scalar-relativistic PBE0 run on Rb + Sr system (two neutral atoms in free space), lowest electronic state obtained, classical binary collision, repulsive part of the potential only, energy in the centre-of-mass frame (remark: not checked against measurements) finished: cross section for momentum transfer at an energy of 100 eV = 5.33 Å², cross section for momentum transfer at an energy of 300 eV = 3.11 Å², cross section for momentum transfer at an energy of 1000 eV = 1.57 Å², cross section for momentum transfer at an energy of 3000 eV = 0.822 Å²
scalar-relativistic CCSD(T) run on an isolated pair of neutral P and Ba atoms, lowest electronic state found, classical scattering by the repulsive part of the potential, by centre-of-mass energy (remark: not checked against measurements; less sure, as one determinant describes the pair poorly) finished: cross section for momentum transfer at an energy of 100 eV = 4.77 Å², cross section for momentum transfer at an energy of 300 eV = 2.78 Å²
scalar-relativistic LDA run on an isolated pair of neutral Mn and Lu atoms, lowest electronic state found, classical scattering by the repulsive part of the potential, by centre-of-mass energy (remark: not checked against measurements) finished: cross section for momentum transfer at an energy of 100 eV = 3.74 Å², cross section for momentum transfer at an energy of 300 eV = 2.49 Å², cross section for momentum transfer at an energy of 1000 eV = 1.47 Å², cross section for momentum transfer at an energy of 3000 eV = 0.812 Å²
scalar-relativistic PBE0 run on Mg + In system (two neutral atoms in free space), lowest electronic state obtained, classical binary collision, repulsive part of the potential only, energy in the centre-of-mass frame (remark: not checked against measurements) finished: cross section for momentum transfer at an energy of 100 eV = 3.71 Å², cross section for momentum transfer at an energy of 300 eV = 2.24 Å², cross section for momentum transfer at an energy of 1000 eV = 1.10 Å², cross section for momentum transfer at an energy of 3000 eV = 0.523 Å²
scalar-relativistic PBE0 run on Mo + Ta system (two neutral atoms in free space), lowest electronic state obtained, classical binary collision, repulsive part of the potential only, energy in the centre-of-mass frame (remark: not checked against measurements) finished: cross section for momentum transfer at an energy of 100 eV = 4.61 Å², cross section for momentum transfer at an energy of 300 eV = 3.16 Å², cross section for momentum transfer at an energy of 1000 eV = 1.88 Å², cross section for momentum transfer at an energy of 3000 eV = 1.06 Å²
scalar-relativistic CCSD(T) run on C + Ba system (two neutral atoms in free space), lowest electronic state obtained, classical binary collision, repulsive part of the potential only, energy in the centre-of-mass frame (remark: not checked against measurements) finished: cross section for momentum transfer at an energy of 100 eV = 3.05 Å², cross section for momentum transfer at an energy of 300 eV = 1.74 Å², cross section for momentum transfer at an energy of 1000 eV = 0.811 Å², cross section for momentum transfer at an energy of 3000 eV = 0.353 Å²
scalar-relativistic CCSD(T) run on Li + Cs system (two neutral atoms in free space), lowest electronic state obtained, classical binary collision, repulsive part of the potential only, energy in the centre-of-mass frame (remark: not checked against measurements; less sure, as one determinant describes the pair poorly) finished: cross section for momentum transfer at an energy of 100 eV = 2.57 Å², cross section for momentum transfer at an energy of 300 eV = 1.29 Å², cross section for momentum transfer at an energy of 1000 eV = 0.529 Å², cross section for momentum transfer at an energy of 3000 eV = 0.208 Å²
scalar-relativistic r2SCAN run on single gas-phase pair of neutral Cs atoms, lowest electronic state obtained, classical binary collision, repulsive part of the potential only, energy in the centre-of-mass frame (remark: not checked against measurements) finished: cross section for momentum transfer at an energy of 100 eV = 7.18 Å², cross section for momentum transfer at an energy of 300 eV = 4.23 Å², cross section for momentum transfer at an energy of 1000 eV = 2.22 Å², cross section for momentum transfer at an energy of 3000 eV = 1.16 Å²
scalar-relativistic PBE0 run on Mg + Te system (two neutral atoms in free space), lowest electronic state obtained, classical binary collision, repulsive part of the potential only, energy in the centre-of-mass frame (remark: not checked against measurements; the basis may hold a barely bound electron too tightly) finished: cross section for momentum transfer at an energy of 3000 eV = 0.544 Å²
scalar-relativistic PBE0 run on O + Y system (two neutral atoms in free space), lowest electronic state obtained, classical binary collision, repulsive part of the potential only, energy in the centre-of-mass frame (remark: not checked against measurements) finished: cross section for momentum transfer at an energy of 100 eV = 2.57 Å², cross section for momentum transfer at an energy of 300 eV = 1.60 Å², cross section for momentum transfer at an energy of 1000 eV = 0.779 Å², cross section for momentum transfer at an energy of 3000 eV = 0.346 Å²
scalar-relativistic Hartree-Fock run on In + W system (two neutral atoms in free space), lowest electronic state obtained, classical binary collision, repulsive part of the potential only, energy in the centre-of-mass frame (remark: not checked against measurements) finished: cross section for momentum transfer at an energy of 100 eV = 5.65 Å², cross section for momentum transfer at an energy of 300 eV = 3.57 Å², cross section for momentum transfer at an energy of 1000 eV = 2.05 Å², cross section for momentum transfer at an energy of 3000 eV = 1.16 Å²
scalar-relativistic PBE0 run on Fe + Hf system (two neutral atoms in free space), lowest electronic state obtained, classical binary collision, repulsive part of the potential only, energy in the centre-of-mass frame (remark: not checked against measurements) finished: cross section for momentum transfer at an energy of 100 eV = 3.78 Å², cross section for momentum transfer at an energy of 300 eV = 2.53 Å², cross section for momentum transfer at an energy of 1000 eV = 1.50 Å², cross section for momentum transfer at an energy of 3000 eV = 0.837 Å²
scalar-relativistic ωB97M-V run on Kr + W system (two neutral atoms in free space), lowest electronic state obtained, classical binary collision, repulsive part of the potential only, energy in the centre-of-mass frame (remark: not checked against measurements) finished: cross section for momentum transfer at an energy of 100 eV = 5.11 Å², cross section for momentum transfer at an energy of 300 eV = 3.23 Å², cross section for momentum transfer at an energy of 1000 eV = 1.80 Å², cross section for momentum transfer at an energy of 3000 eV = 0.997 Å²
scalar-relativistic PBE0 run on Si + Ga system (two neutral atoms in free space), lowest electronic state obtained, classical binary collision, repulsive part of the potential only, energy in the centre-of-mass frame (remark: not checked against measurements) finished: cross section for momentum transfer at an energy of 100 eV = 3.07 Å², cross section for momentum transfer at an energy of 300 eV = 1.80 Å², cross section for momentum transfer at an energy of 1000 eV = 0.920 Å², cross section for momentum transfer at an energy of 3000 eV = 0.426 Å²
scalar-relativistic CCSD(T) run on Ne + Cu system (two neutral atoms in free space), lowest electronic state obtained, classical binary collision, repulsive part of the potential only, energy in the centre-of-mass frame (remark: not checked against measurements; less sure, as one determinant describes the pair poorly) finished: cross section for momentum transfer at an energy of 100 eV = 2.58 Å², cross section for momentum transfer at an energy of 300 eV = 1.48 Å², cross section for momentum transfer at an energy of 1000 eV = 0.697 Å², cross section for momentum transfer at an energy of 3000 eV = 0.323 Å²
scalar-relativistic Hartree-Fock run on Co + Se system (two neutral atoms in free space), lowest electronic state obtained, classical binary collision, repulsive part of the potential only, energy in the centre-of-mass frame (remark: not checked against measurements) finished: cross section for momentum transfer at an energy of 100 eV = 3.74 Å², cross section for momentum transfer at an energy of 300 eV = 2.33 Å², cross section for momentum transfer at an energy of 1000 eV = 1.26 Å², cross section for momentum transfer at an energy of 3000 eV = 0.632 Å²
scalar-relativistic LDA run on Tc + Au system (two neutral atoms in free space), lowest electronic state obtained, classical binary collision, repulsive part of the potential only, energy in the centre-of-mass frame (remark: not checked against measurements) finished: cross section for momentum transfer at an energy of 100 eV = 5.11 Å², cross section for momentum transfer at an energy of 300 eV = 3.40 Å², cross section for momentum transfer at an energy of 1000 eV = 2.02 Å², cross section for momentum transfer at an energy of 3000 eV = 1.14 Å²
scalar-relativistic CCSD(T) run on Mg + Ir system (two neutral atoms in free space), lowest electronic state obtained, classical binary collision, repulsive part of the potential only, energy in the centre-of-mass frame (remark: not checked against measurements; less sure, as one determinant describes the pair poorly) finished: cross section for momentum transfer at an energy of 100 eV = 3.78 Å²
scalar-relativistic LDA run on an isolated pair of neutral Li and In atoms, lowest electronic state found, classical scattering by the repulsive part of the potential, by centre-of-mass energy (remark: not checked against measurements) finished: cross section for momentum transfer at an energy of 100 eV = 2.14 Å², cross section for momentum transfer at an energy of 300 eV = 1.11 Å², cross section for momentum transfer at an energy of 1000 eV = 0.470 Å², cross section for momentum transfer at an energy of 3000 eV = 0.189 Å²
scalar-relativistic CCSD(T) run on an isolated pair of neutral Mg and Cl atoms, lowest electronic state found, classical scattering by the repulsive part of the potential, by centre-of-mass energy (remark: not checked against measurements) finished: cross section for momentum transfer at an energy of 100 eV = 2.87 Å², cross section for momentum transfer at an energy of 300 eV = 1.49 Å², cross section for momentum transfer at an energy of 1000 eV = 0.686 Å², cross section for momentum transfer at an energy of 3000 eV = 0.275 Å²
scalar-relativistic MP2 run on an isolated pair of neutral Ga and Ir atoms, lowest electronic state found, classical scattering by the repulsive part of the potential, by centre-of-mass energy (remark: not checked against measurements) finished: cross section for momentum transfer at an energy of 100 eV = 4.52 Å²
scalar-relativistic PBE0 run on Sr + Hf system (two neutral atoms in free space), lowest electronic state obtained, classical binary collision, repulsive part of the potential only, energy in the centre-of-mass frame (remark: not checked against measurements) finished: cross section for momentum transfer at an energy of 100 eV = 5.10 Å², cross section for momentum transfer at an energy of 300 eV = 3.23 Å², cross section for momentum transfer at an energy of 1000 eV = 1.81 Å², cross section for momentum transfer at an energy of 3000 eV = 1.01 Å²
scalar-relativistic ωB97M-V run on Cs + Re system (two neutral atoms in free space), lowest electronic state obtained, classical binary collision, repulsive part of the potential only, energy in the centre-of-mass frame (remark: not checked against measurements) finished: cross section for momentum transfer at an energy of 100 eV = 5.86 Å², cross section for momentum transfer at an energy of 300 eV = 3.82 Å², cross section for momentum transfer at an energy of 1000 eV = 2.19 Å², cross section for momentum transfer at an energy of 3000 eV = 1.23 Å²
scalar-relativistic r2SCAN run on an isolated pair of neutral In and Hg atoms, lowest electronic state found, classical scattering by the repulsive part of the potential, by centre-of-mass energy (remark: not checked against measurements) finished: cross section for momentum transfer at an energy of 100 eV = 5.86 Å², cross section for momentum transfer at an energy of 300 eV = 3.85 Å², cross section for momentum transfer at an energy of 1000 eV = 2.21 Å², cross section for momentum transfer at an energy of 3000 eV = 1.24 Å²
scalar-relativistic r2SCAN run on Al + Cu system (two neutral atoms in free space), lowest electronic state obtained, classical binary collision, repulsive part of the potential only, energy in the centre-of-mass frame (remark: not checked against measurements) finished: cross section for momentum transfer at an energy of 100 eV = 2.83 Å², cross section for momentum transfer at an energy of 300 eV = 1.72 Å², cross section for momentum transfer at an energy of 1000 eV = 0.842 Å², cross section for momentum transfer at an energy of 3000 eV = 0.388 Å²
scalar-relativistic Hartree-Fock run on F + Co system (two neutral atoms in free space), lowest electronic state obtained, classical binary collision, repulsive part of the potential only, energy in the centre-of-mass frame (remark: not checked against measurements) finished: cross section for momentum transfer at an energy of 100 eV = 2.29 Å², cross section for momentum transfer at an energy of 300 eV = 1.27 Å², cross section for momentum transfer at an energy of 1000 eV = 0.624 Å², cross section for momentum transfer at an energy of 3000 eV = 0.283 Å²
scalar-relativistic ωB97M-V run on an isolated pair of neutral Rb and Ba atoms, lowest electronic state found, classical scattering by the repulsive part of the potential, by centre-of-mass energy (remark: not checked against measurements) finished: cross section for momentum transfer at an energy of 100 eV = 6.14 Å², cross section for momentum transfer at an energy of 300 eV = 3.63 Å², cross section for momentum transfer at an energy of 1000 eV = 1.89 Å², cross section for momentum transfer at an energy of 3000 eV = 0.999 Å²
scalar-relativistic Hartree-Fock run on P + Sn system (two neutral atoms in free space), lowest electronic state obtained, classical binary collision, repulsive part of the potential only, energy in the centre-of-mass frame (remark: not checked against measurements) finished: cross section for momentum transfer at an energy of 100 eV = 4.08 Å², cross section for momentum transfer at an energy of 300 eV = 2.43 Å², cross section for momentum transfer at an energy of 1000 eV = 1.28 Å², cross section for momentum transfer at an energy of 3000 eV = 0.610 Å²
scalar-relativistic CCSD(T) run on N + Pt system (two neutral atoms in free space), lowest electronic state obtained, classical binary collision, repulsive part of the potential only, energy in the centre-of-mass frame (remark: not checked against measurements) finished: cross section for momentum transfer at an energy of 100 eV = 2.70 Å², cross section for momentum transfer at an energy of 300 eV = 1.70 Å², cross section for momentum transfer at an energy of 1000 eV = 0.896 Å², cross section for momentum transfer at an energy of 3000 eV = 0.428 Å²
scalar-relativistic Hartree-Fock run on an isolated pair of neutral Ge and Pb atoms, lowest electronic state found, classical scattering by the repulsive part of the potential, by centre-of-mass energy (remark: not checked against measurements) finished: cross section for momentum transfer at an energy of 100 eV = 4.94 Å², cross section for momentum transfer at an energy of 300 eV = 3.22 Å², cross section for momentum transfer at an energy of 1000 eV = 1.84 Å², cross section for momentum transfer at an energy of 3000 eV = 1.01 Å²
scalar-relativistic r2SCAN run on an isolated pair of neutral Mg and Br atoms, lowest electronic state found, classical scattering by the repulsive part of the potential, by centre-of-mass energy (remark: not checked against measurements; the basis may hold a barely bound electron too tightly) finished: cross section for momentum transfer at an energy of 300 eV = 1.88 Å², cross section for momentum transfer at an energy of 1000 eV = 0.932 Å², cross section for momentum transfer at an energy of 3000 eV = 0.423 Å²
scalar-relativistic MP2 run on an isolated pair of neutral He and Pb atoms, lowest electronic state found, classical scattering by the repulsive part of the potential, by centre-of-mass energy (remark: not checked against measurements) finished: cross section for momentum transfer at an energy of 100 eV = 1.97 Å², cross section for momentum transfer at an energy of 300 eV = 1.01 Å², cross section for momentum transfer at an energy of 1000 eV = 0.429 Å², cross section for momentum transfer at an energy of 3000 eV = 0.170 Å²